Simulation summary

zirconium monosilicide (Cmmm) was studied in DFT (LDA), where its density of states within about 0.2 eV of the Fermi level equals 0.463 states/eV per atom.

Sr2TiTaO6 (P4/mmm) was studied in DFT-r2SCAN, where its density of states within about 0.2 eV of the Fermi level equals 0.204 states/eV per atom.

TiMoN2 (P63/mmc) (at 8 GPa) was studied in DFT-r2SCAN, where its density of states within about 0.2 eV of the Fermi level equals 0.587 states/eV per atom.

Within vdW-DF, AuGaNI (R3m) is found to have a density of states within about 0.2 eV of the Fermi level of 0.337 states/eV per atom.

Within DFT (LDA), TaWAs2 (Pmm2) is found to have a density of states within about 0.2 eV of the Fermi level of 0.398 states/eV per atom and a mean Fermi velocity of 4.622 10⁵ m/s.

GaAlBi2 (P3m1) (-2.4% uniaxial strain along [0001], other dimensions held) was studied in DFT-PBEsol (remark: doubtful: the k-mesh, or the interpolation on it, may be too coarse), where its density of states within about 0.2 eV of the Fermi level equals 0.044 states/eV per atom.

Within DFT-r2SCAN, Ru2Pt (C2/m) (+6.75% shear strain between [001] and [010]) is found to have a density of states within about 0.2 eV of the Fermi level of 0.909 states/eV per atom, an energy relative to the unstrained cell of 27.27 meV/atom and a shear stress of 9.130 GPa.

Within optB86b-vdW, a free-standing 2D crystal of CrNbSe4 is found to have a density of states within about 0.2 eV of the Fermi level of 0.429 states/eV per atom, a spin polarisation near the Fermi level of 10.68 % and a largest spin moment on one atom of 2.578 μB.

Within LAK, Ba2SbTaO6 (P4/mmm) is found to have a density of states within about 0.2 eV of the Fermi level of 0.107 states/eV per atom.

Within DFT-PBE, Ti2ZnSn (Pmmm) (at 1.5 GPa) is found to have a density of states within about 0.2 eV of the Fermi level of 0.749 states/eV per atom and a mean Fermi velocity of 3.275 10⁵ m/s.

Within DFT-PBEsol, TiTaNbC3 (I4mm) (+0.8% biaxial strain in the (001) plane) is found to have a density of states within about 0.2 eV of the Fermi level of 0.323 states/eV per atom, an energy relative to the unstrained cell of 3.275 meV/atom and a mean in-plane stress, positive in tension of 5.974 GPa.

ZrMoN2 (R-3m) (+1.5% biaxial strain in the (0001) plane) was studied in DFT-r2SCAN, where its density of states within about 0.2 eV of the Fermi level equals 0.551 states/eV per atom.

Within DFT-PBE, RuCoNiSi6 (P3m1) (+1% biaxial strain in the (0001) plane) is found to have a density of states within about 0.2 eV of the Fermi level of 0.361 states/eV per atom.

Mn6O (P-31m) (+0.5% uniaxial strain along [0001]) was studied in DFT-PBE, where its density of states within about 0.2 eV of the Fermi level equals 1.147 states/eV per atom.

Within DFT-PBE, hcp Cd (P63/mmc) is found to have a density of states within about 0.2 eV of the Fermi level of 0.261 states/eV per atom, a Drude plasma energy (mean over directions) of 7.743 eV, a Drude plasma energy (in the basal plane) of 7.625 eV, a Drude plasma energy (along c) of 7.974 eV, a resistivity times mean free path, ρλ (mean over directions) of 12.47 10⁻¹⁶ Ω m² and a resistivity times mean free path, ρλ (in the basal plane) of 12.54 10⁻¹⁶ Ω m².

Within SCAN, rock-salt hafnium nitride (+3.6% biaxial strain in the (111) plane, other dimensions held) is found to have a density of states within about 0.2 eV of the Fermi level of 0.313 states/eV per atom and a mean Fermi velocity of 10.53 10⁵ m/s.

lanthanum hexaboride (Pm-3m) was studied in PBEsol+D3(BJ), where its density of states within about 0.2 eV of the Fermi level equals 0.123 states/eV per atom.

Within DFT-r2SCAN, L10 AgAu is found to have a density of states within about 0.2 eV of the Fermi level of 0.278 states/eV per atom and a mean Fermi velocity of 12.81 10⁵ m/s.

Within DFT-PBEsol, TaWNb (Amm2) (on the lattice of TaWMo) is found to have a density of states within about 0.2 eV of the Fermi level of 0.886 states/eV per atom.

FeCo2Sn3 (Cmmm) (+1% uniaxial strain along [100], other dimensions held) was studied in DFT-PBE, where its density of states within about 0.2 eV of the Fermi level equals 1.001 states/eV per atom, its spin polarisation near the Fermi level equals -54.30 % and its largest spin moment on one atom equals 1.502 μB.

1T-platinum diselenide (P-3m1) (+2.4% uniaxial strain along [1-100], other dimensions held) was studied in r2SCAN+D3(BJ)-ATM (remark: doubtful: it relaxed to a cell whose proportions differ from the given one's by over 8%), where its density of states within about 0.2 eV of the Fermi level equals 0.077 states/eV per atom, its energy relative to the unstrained cell equals 6.529 meV/atom and its uniaxial stress, positive in tension equals 3.986 GPa.

Within DFT-PBEsol, TiNbSi4 (F222) (+1.6% uniaxial strain along [100]) is found to have a density of states within about 0.2 eV of the Fermi level of 0.248 states/eV per atom, an energy relative to the unstrained cell of 3.671 meV/atom and a uniaxial stress, positive in tension of 5.388 GPa.

Within DFT (LDA), AgIn (C2/m) is found to have a density of states within about 0.2 eV of the Fermi level of 0.323 states/eV per atom and a mean Fermi velocity of 12.07 10⁵ m/s.

ZnSiN2 (P-6m2) (at 3 GPa) was studied in PBE+D4, where its density of states within about 0.2 eV of the Fermi level equals 0.263 states/eV per atom and its mean Fermi velocity equals 5.243 10⁵ m/s.